First-principles data

## TiPtAl2 (P4/mmm)
r²SCAN results
remark: without LO-TO splitting
highest Γ-point phonon frequency: 392 1/cm